formula; system; theory; remark; result
gaseous MnO2F⁻; quartet, anion of: fluorodioxomanganese; ωB97X-D3(BJ); a ground state's spin is unsure; "q_Hirshfeld(Mn) 0.36 e; Hirshfeld partial charge on each oxygen atom -0.50 e; q_Hirshfeld(F) -0.36 e; Hirshfeld spin on Mn 2.78; Hirshfeld atomic spin population of each O 0.08; Hirshfeld spin on F 0.05"
gaseous MnCl(CO)⁺; sextet, cation of: carbonylchloromanganese; ωB97X-D3(BJ); -; "q_Hirshfeld(Mn) 0.80 e; q_Hirshfeld(Cl) -0.12 e; Hirshfeld charge on the CO ligand 0.32 e; Hirshfeld spin on Mn 4.75; Hirshfeld spin on Cl 0.19; Hirshfeld spin population on the carbonyl ligand 0.06"
gaseous MnOF2⁺; triplet, cation of: difluorooxomanganese; ωB97X-D3(BJ); -; "q_Hirshfeld(Mn) 1.01 e; q_Hirshfeld(O) 0.10 e; Hirshfeld partial charge on each fluorine atom -0.05 e; Hirshfeld spin on Mn 2.50; Hirshfeld spin on O -0.73; Hirshfeld atomic spin population of each F 0.12"
gaseous Mn(OH)(CO)3⁻; doublet, anion of: tricarbonyl(hydroxo)manganese; ωB97X-D3(BJ); -; "q_Hirshfeld(Mn) -0.01 e; sum of Hirshfeld atomic charges over the OH ligand -0.32 e; Hirshfeld q_min(CO ligand) -0.23 e; most positive carbonyl ligand charge (Hirshfeld) -0.21 e; Hirshfeld spin on Mn 0.90; integrated spin density on the OH ligand (Hirshfeld partitioning) 0.05"
gaseous MnH(CO)5; name: pentacarbonylhydridomanganese; ωB97X-D3(BJ); -; "q_Hirshfeld(Mn) -0.08 e; q_Hirshfeld(H) -0.05 e; Hirshfeld q_min(CO ligand) 0.00 e; most positive carbonyl ligand charge (Hirshfeld) 0.03 e"
gaseous MnI(CO)5; name: pentacarbonyliodomanganese; ωB97X-D3(BJ); -; "q_Hirshfeld(Mn) -0.06 e; q_Hirshfeld(I) -0.20 e; Hirshfeld q_min(CO ligand) 0.01 e; most positive carbonyl ligand charge (Hirshfeld) 0.06 e"
gaseous Mn(O2CH); name: (formato)manganese; ωB97X-D3(BJ); -; "q_Hirshfeld(Mn) 0.35 e; Hirshfeld charge on the formato ligand -0.35 e; Hirshfeld spin on Mn 5.80; Hirshfeld spin population on the formato ligand 0.20"
gaseous MnO2⁺; triplet, cation of: manganese dioxide; ωB97X-D3(BJ); a ground state's spin is unsure; "q_Hirshfeld(Mn) 1.14 e; Hirshfeld partial charge on each oxygen atom -0.07 e; Hirshfeld spin on Mn 2.00; Hirshfeld atomic spin population of each O 0.00"
gaseous MnOCl⁻; sextet, anion of: chlorooxomanganese; ωB97X-D3(BJ); -; "q_Hirshfeld(Mn) 0.15 e; q_Hirshfeld(O) -0.67 e; q_Hirshfeld(Cl) -0.47 e; Hirshfeld spin on Mn 4.66; Hirshfeld spin on O 0.24; Hirshfeld spin on Cl 0.10"
gaseous Mn(MeCp)⁻; sextet, anion of: (methylcyclopentadienyl)manganese; ωB97X-D3(BJ); -; "q_Hirshfeld(Mn) -0.32 e; methylcyclopentadienyl ligand charge (Hirshfeld) -0.68 e; Hirshfeld spin on Mn 4.90; Hirshfeld ρ_spin(MeCp) 0.10"
gaseous MnF4⁺; triplet, cation of: manganese tetrafluoride; ωB97X-D3(BJ); -; "q_Hirshfeld(Mn) 0.93 e; Hirshfeld partial charge on each fluorine atom 0.02 e; Hirshfeld spin on Mn 1.71; Hirshfeld atomic spin population of each F 0.07"
gaseous MnF4; name: manganese tetrafluoride; ωB97X-D3(BJ); -; "q_Hirshfeld(Mn) 0.71 e; minimum Hirshfeld charge on a single F atom -0.21 e; maximum Hirshfeld partial charge among the F atoms -0.15 e; Hirshfeld spin on Mn 2.62; lowest Hirshfeld spin population among the fluorine atoms 0.06; max. Hirshfeld spin on any one F atom 0.12"
gaseous Mn(allyl)2⁻; quintet, anion of: bis(allyl)manganese; ωB97X-D3(BJ); a ground state's spin is unsure; "q_Hirshfeld(Mn) 0.11 e; least positive Hirshfeld charge on one allyl ligand -0.57 e; most positive Hirshfeld charge on one allyl ligand -0.54 e; Hirshfeld spin on Mn 3.84; lowest Hirshfeld spin population on one allyl ligand 0.07; highest Hirshfeld spin population on one allyl ligand 0.1"
gaseous MnO2⁻; quintet, anion of: manganese dioxide; ωB97X-D3(BJ); -; "q_Hirshfeld(Mn) 0.16 e; Hirshfeld partial charge on each oxygen atom -0.58 e; Hirshfeld spin on Mn 3.90; Hirshfeld atomic spin population of each O 0.05"
gaseous MnO⁻; quintet, anion of: manganese monoxide; ωB97X-D3(BJ); -; "q_Hirshfeld(Mn) -0.40 e; q_Hirshfeld(O) -0.60 e; Hirshfeld spin on Mn 3.90; Hirshfeld spin on O 0.10"
gaseous MnI⁻; sextet, anion of: manganese monoiodide; ωB97X-D3(BJ); -; "q_Hirshfeld(Mn) -0.41 e; q_Hirshfeld(I) -0.59 e; Hirshfeld spin on Mn 4.94; Hirshfeld spin on I 0.06"
gaseous Mn(CO)3⁻; triplet, anion of: tricarbonylmanganese; ωB97X-D3(BJ); a ground state's spin is unsure; "q_Hirshfeld(Mn) -0.12 e; Hirshfeld q_min(CO ligand) -0.32 e; most positive carbonyl ligand charge (Hirshfeld) -0.28 e; Hirshfeld spin on Mn 2.54; Hirshfeld spin population per carbonyl ligand (minimum value) -0.40; maximum Hirshfeld spin on an individual carbonyl ligand -0.07"
gaseous MnOF⁺; quartet, cation of: fluorooxomanganese; ωB97X-D3(BJ); -; "q_Hirshfeld(Mn) 1.11 e; q_Hirshfeld(O) 0.02 e; q_Hirshfeld(F) -0.13 e; Hirshfeld spin on Mn 3.72; Hirshfeld spin on O -0.86; Hirshfeld spin on F 0.14"
gaseous MnF2; name: manganese difluoride; ωB97X-D3(BJ); -; "q_Hirshfeld(Mn) 0.69 e; Hirshfeld partial charge on each fluorine atom -0.35 e; Hirshfeld spin on Mn 4.78; Hirshfeld atomic spin population of each F 0.11"
gaseous MnO2F; name: fluorodioxomanganese; ωB97X-D3(BJ); a ground state's spin is unsure; "q_Hirshfeld(Mn) 0.69 e; Hirshfeld partial charge on each oxygen atom -0.23 e; q_Hirshfeld(F) -0.23 e; Hirshfeld spin on Mn 1.99; Hirshfeld atomic spin population of each O -0.04; Hirshfeld spin on F 0.09"
gaseous Mn(O2CH)⁺; sextet, cation of: (formato)manganese; ωB97X-D3(BJ); -; "q_Hirshfeld(Mn) 1.08 e; Hirshfeld charge on the formato ligand -0.08 e; Hirshfeld spin on Mn 4.77; Hirshfeld spin population on the formato ligand 0.23"
gaseous MnBr(CO)3; name: bromotricarbonylmanganese; ωB97X-D3(BJ); -; "q_Hirshfeld(Mn) 0.10 e; q_Hirshfeld(Br) -0.18 e; sum of the C and O Hirshfeld charges in each carbonyl ligand 0.03 e"
gaseous MnF; name: manganese monofluoride; ωB97X-D3(BJ); -; "q_Hirshfeld(Mn) 0.38 e; q_Hirshfeld(F) -0.38 e; Hirshfeld spin on Mn 5.84; Hirshfeld spin on F 0.16"